Simulation summary

formula; space group; system; method; remark; result
tetragonal LuAu₂; I4/mmm, tetragonal; relaxed using the r2SCAN functional; PBEsol; -; "resistivity–mean free path product for transport along a, constant-λ approximation 16.1 ×10⁻¹⁶ Ω m²; resistivity–mean free path product for transport along c, constant-λ approximation 14.1 ×10⁻¹⁶ Ω m²; ρλ product (constant mean free path, from the direction-averaged conductivity) 15.4 ×10⁻¹⁶ Ω m²"
clean TiN(100) surface with an adsorbed Sb_4 cluster; -; lowest-energy non-flat-lying structure; r2SCAN+rVV10; -; "closest Sb···Sb contact within the cluster 2.81 Å; distance to the nearest surface N atom 2.85 Å; cluster charge by Bader (QTAIM) partitioning -0.86 e; net spin magnetization of the cluster by Hirshfeld partitioning 0.0 μB; cluster–support adhesion energy, E_adh (gas-phase cluster fixed in the adsorbed geometry as reference, positive for binding) 3.51 eV"
Ga vacancy with extra H near the interface of a-Al₂O₃ deposited on a-InGaZnO₄; -; a-InGaZnO₄ side of interface 1, d = 2.2 Å; r²SCAN; "one site in one model; an unsure charge correction; the passivant doesn't stay bonded at the defect; includes a wider rearrangement of the stack; not checked against measurements"; passivation reaction energy at the midgap Fermi level of amorphous InGaZnO₄, chemical potential set by H₂ molecules (negative if exothermic) -2.13 eV
monoclinic HfO₂; P2₁/c, monoclinic; Au_Hf defect, charge 0, spin 1/2, about C1 symmetry, nucleus: Hf with 7 O at 2.04 to 2.26 Å, 2.1 Å from the atom with the most spin; PBEsol on HSE06 geometries; this charge is never the stable one; Voronoi spin population of the atom -0.006 electrons
dissociation of an isolated AlH₂(NCO) molecule into AlH(NCO) and H⁻ upon capture of a free electron; -; -; CCSD(T)//ωB97X-D3(BJ); not checked against measurements; reaction threshold energy from thermochemistry at 0 K 2.89 eV
methylated a-SiO₂ (SiOCH model) with 2.8 Si-CH₃ and 1.4 OH per nm²; -; reaction OH* + BuNH2 → C4H10N* + H2O (BuNH2 = butylamine), cell footprint 1.45 nm²; optB88-vdW//r2SCAN+rVV10; "r2SCAN+rVV10 missed its lab check on barriers; one patch of a glass that a learned potential made; the slab may have a lower form"; "activation barrier from the adsorbed state 1.56 eV; ΔE_TS (vs. separated reactants) 0.32 eV"
the reaction RhCl(CO)* → RhCl* + CO* on Rh(111); -; -; RPBE//rev-vdW-DF2; an earlier saddle may be higher; barrier height from the adsorbed reactant to the transition state 0.63 eV
Si; Fd3̄m, cubic; periodically ordered alloy containing 1 As_Si per 8 Si lattice sites, neutral Si₇As supercell, space group P4̄3m, uniaxial tension along [111], all other stress components relaxed; RPBE; -; "tensile stress (true) at 1% extension 1.06 GPa; tensile stress (true) at 2.5% extension 2.64 GPa; tensile stress (true) at 5% extension 5.26 GPa; tensile stress (true) at 7.5% extension 7.80 GPa; tensile stress (true) at 10% extension 9.61 GPa; tensile stress (true) at 12.5% extension 10.9 GPa"
amorphous SiO2 with one OH group to six Si (modelled as Si36O75H6); -; reaction Si-O + NH3 → Si-NH2 + H-O of one molecule with one Si-O bond, mean over 3 typical bonds; PBE0-D3(BJ) on r2SCAN+rVV10 geometries; "the same calculation in r2SCAN+rVV10 missed its lab check on reaction energies; the glass is a bond-switching model"; reaction energy ΔE referenced to the isolated molecule and the bare glass, negative if favorable 0.92 eV
amorphous InGaZnO₄ (a-InGaZnO₄); -; O atom (bonded to 1 Ga and 3 Zn at 1.83 to 2.13 Å), defect-free, melt-quenched sample 5; HSE06 on r2SCAN geometries; "such values missed their lab check; a learned potential made the glass"; ¹⁷O quadrupolar coupling constant C_Q -4.16 MHz
polar orthorhombic (Pca21) ZrO2 with La on 6.25% of the cation sites and compensating vacancies on 1.56% of the O sites; -; (111) film at 0% biaxial strain, one quasi-random Zr30La2O63 cell; LDA; not checked against measurements; "a-axis lattice constant 5.235 Å; unit-cell edge b 5.042 Å; lattice parameter c 5.082 Å"
monoclinic Ga₂O₃; -; Sb_Ga defect, octahedral Ga position, charge q = 0, defect density 1e20 cm⁻³, BTE-RTA at 300 K; HSE06 (partly with r2SCAN force constants) + T-matrix and Boltzmann transport; the same calculation in r2SCAN missed its lab check; "frequency below which phonons carry 50% of the heat 2.2 THz; phonon MFP Λ at κ_cum/κ_L = 50% 56 nm"
H-covered Si(001)-2×1, with one Ge atom just under the site; -; reaction H(g) + H* → H2(g) (abstraction by a radical) at a surface Si atom, 2.36 nm² cell; rev-vdW-DF2//r2SCAN+rVV10; not checked against measurements; "energy change on going from the separated reactants to the separated products -1.28 eV; ΔE_rxn from the separated reactants to the adsorbed products, prior to desorption -1.32 eV; energy needed to release the adsorbed product into the gas phase 0.04 eV"
Ba4Bi3; I-43d; r2SCAN structure; r²SCAN; without dispersion, so weakly bound layers or chains may lie too far apart; mean Fermi velocity v_F 2.14 ×10⁵ m/s
polar o-HfO₂ co-doped on the cation sublattice with Gd (12.5%) and Nb (12.5%); -; zero stress, single Hf₂₄Gd₄Nb₄O₆₄ SQS, single domain, axis 1 ∥ long axis, axis 3 ∥ P (fluorite reference); LDA; not checked against measurements; "piezoelectric stress coefficient e33 -1.81 C/m²; piezoelectric stress coefficient e31 -1.56 C/m²; piezoelectric stress coefficient e32 -1.53 C/m²; piezoelectric stress coefficient e15 -0.20 C/m²; piezoelectric stress coefficient e24 0.85 C/m²"
wurtzite GaN alloyed with Zn and Hf at 8.33% and 8.33% of the cation sites, respectively; -; fully relaxed, single Ga₄₀Zn₄Hf₄N₄₈ SQS; HSE06; not checked against measurements; "static dielectric constant in the c-plane, strain-clamped 9.81; static dielectric constant parallel to c at constant strain, ε_∥^S 12.37"
gas-phase reaction WEt6 + NH3 → WEt5(NH2) + C2H6; -; -; PBE0-D3(BJ); not checked against measurements; "298 K reaction enthalpy -104.4 kJ mol⁻¹; reaction entropy at 298 K and 1 bar -8 J/(mol K)"
gaseous GeH2(NMe2)⁺; -; singlet, cation of: (dimethylamido)dihydridogermanium; ωB97X-D3(BJ); -; "Hirshfeld partial charge on germanium 0.69 e; Hirshfeld charge on each terminal H atom bonded to the central Ge 0.03 e; Hirshfeld (stockholder) charge on the dimethylamido moiety 0.25 e"
the gas-phase oxidative addition WCp2 + CH4 → WH(CH3)Cp2; -; -; ωB97M-V//ωB97X-D3(BJ); "this method missed its lab check on activation energies; DFT didn't confirm the whole path; strong spin-orbit coupling is left out"; enthalpy of the singlet transition state for step 2 of 2 relative to the separated reactants at 298 K 39.4 kJ mol⁻¹
splitting of CCCHCHCCO* into co-products CCHCHCC* and CO* on the (111) face of molybdenum; -; -; harmonic transition-state theory on optB88-vdW//rev-vdW-DF2; "the same calculation in rev-vdW-DF2 missed its lab check on barriers; the saddle has no imaginary mode on a rigid slab; a lower minimum than the products' lies just after the saddle"; common logarithm of the rate constant of the back reaction in s⁻¹ per site, at 300 °C and unit coverages 10.9
Si-terminated fluorite CoSi2(111) under a graphene monolayer; -; terminated with the top layer 0.77 Å above the next ((Co)) layer, surface cell area 147 Å²; LAK + Boltzmann transport; the same calculation in r2SCAN missed its lab check on pure metals; "drift-momentum loss fraction 1 − p on electron scattering (specular = 0) 0.302; resistivity size-effect coefficient per surface, Δρ × t, thick-film limit 5.75 μΩ cm nm"
gas-phase dissociative ionization e⁻ + SiH2(NMe2) → SiH(NMe2) + H⁺ + 2 e⁻; -; -; CCSD(T)//ωB97X-D3(BJ); not checked against measurements; reaction threshold energy from thermochemistry at 0 K 15.70 eV
La-doped wurtzite Al₀.₈₃Sc₀.₁₇N with La on 8.33% of cation sites; -; stress-free, Al₃₆Sc₈La₄N₄₈ SQS supercell, one configuration, monodomain; LDA; not checked against measurements; "elastic constant C11 281 GPa; elastic constant C12 147 GPa; elastic constant C13 121 GPa; elastic constant C33 242 GPa; elastic constant C44 81 GPa"
cubic CsTe₂O₆; Fd3̄m, cubic; relaxed using the r2SCAN functional; LAK; its Fermi surface is small, so slight doping could change this greatly; resistivity–mean free path product, constant-λ approximation 165 ×10⁻¹⁶ Ω m²